1. GaZnSr [P6₃/mmc]: r2SCAN+SOC (remark: doubtful: it includes the strain energy of another functional's geometry) enthalpy of formation -0.41 eV per atom